Simulation summary

Q: What does r2SCAN give for the (210) surface of Ca$_7$Ge$_3$N$_2$ (space group I4/mmm)?
A: The surface energy γ is 0.6 J m-2.

Q: What does r2SCAN give for the (100) surface of face-centered cubic Al?
A: The surface energy γ is 1.1 J m-2.
In experiments on Al (Fm-3m), the mean surface energy is 0.98 J/m².

Q: What does r2SCAN give for the (411) surface of IrAg8 (space group I4/mmm)?
A: The surface energy γ is 1.1 J m-2.

Task: estimate the r2SCAN result for the (110) surface of Ag$_3$F$_{12}$Mg$_4$ (space group Im$\bar{3}$).
Answer: surface energy γ 0.6 J m-2

Q: What does r2SCAN give for the (101) surface of Mg$_5$Rh$_6$Sb (space group Immm)?
A: The surface energy γ is 1.9 J m-2.

Q: What does r2SCAN give for the (210) surface of double perovskite Ba$_2$O$_6$SbY?
A: The surface energy γ is 1.4 J m-2.

Task: estimate the PBEsol result for the (100) surface of Ag2Au3 (space group P4/m).
Answer: surface energy γ 1.3 J m-2

Q: What does r2SCAN give for the (20$\bar{2}$3) surface of NiP$_2$Th$_2$ (space group P6$_3$/mmc) (nonmagnetic calculation)?
A: The surface energy γ is 1.5 J m-2.

Q: What does r2SCAN give for the (101) surface of BaInPd$_2$ (space group Pnma)?
A: The surface energy γ is 0.6 J m-2.

Q: What does r2SCAN give for the (112) surface of CuN$_2$P (space group I$\bar{4}$2d) (remark: may be polar)?
A: The surface energy γ is 1.6 J m-2.

Q: What does r²SCAN+rVV10 give for the (010) surface of As$_3$H$_5$O$_{10}$ (space group P$\bar{1}$)?
A: The surface energy γ is 0.3 J m-2.

Q: What does r2SCAN give for the (0001) surface of ScCrTeO6 (space group P-31c)?
A: The surface energy γ is 1.2 J m-2.

Task: estimate the r²SCAN+rVV10 result for the (110) surface of CF-type Al$_2$CaO$_4$.
Answer: surface energy γ 2.0 J m-2

Q: What does r2SCAN give for the (11-20) surface of YCuSeS (space group P3m1)?
A: The surface energy γ is 0.7 J m-2.

Q: What does r²SCAN+U give for the (11$\bar{2}$3) surface of CuO$_{12}$Ru$_3$ (space group R3c) (remark: perhaps lowered by a distortion)?
A: The surface energy γ is 0.1 J m-2.

Task: estimate the r2SCAN result for the (01-11) surface of 19H-SiC (space group P3m1) (remark: may be polar).
Answer: surface energy γ 3.5 J m-2
In the lab, SiC (hexagonal, P63mc) shows a mean surface energy of 3 J/m².

Q: What does r2SCAN give for the (001) surface of C11b Si$_2$W?
A: The surface energy γ is 2.7 J m-2.

Q: What does r2SCAN give for the (100) surface of ordered AlAs$_{0.875}$P$_{0.125}$ (space group F$\bar{4}$3m)?
A: The surface energy γ is 1.2 J m-2.

Task: estimate the r²SCAN+rVV10 result for the (100) surface of Cs4InI5 (space group P4).
Answer: surface energy γ 0.2 J m-2

Q: What does r2SCAN give for the (010) surface of AgCs$_2$F$_4$ (space group Cmce)?
A: The surface energy γ is 0.2 J m-2.

Task: estimate the r²SCAN+rVV10 result for the (10$\bar{1}$3) surface of SeSi$_3$Te$_2$ (space group P$\bar{3}$m1).
Answer: surface energy γ 0.4 J m-2

Q: What does r2SCAN give for the (111) surface of Mn$_3$OsTa$_4$ (space group Pmmm) (nonmagnetic calculation)?
A: The surface energy γ is 3.2 J m-2.

Q: What does r2SCAN give for the (113) surface of BiIn$_2$Pt$_9$ (space group P4/mmm)?
A: The surface energy γ is 1.3 J m-2.

Q: What does r2SCAN give for the (100) surface of FeCo3Ge (space group Cmcm)?
A: The surface energy γ is 2.0 J m-2.